Calculated properties

When a Ge vacancy near the interface of SiO2 on relaxed Si0.25Ge0.75(001) (6.1 Å into the Si0.25Ge0.75 from interface 2, at a site bonded to 3 Ge + 1 Si) is calculated with HISS (remark: one site in one model; shallow levels aren't counted; a nearby site is lower; a lower state of another sort isn't counted), the thermodynamically stable charge state for EF at the Si₀.₂₅Ge₀.₇₅ valence band maximum is 1 e and the thermodynamically stable charge state at EF = E_CBM in Si₀.₂₅Ge₀.₇₅ is -2 e.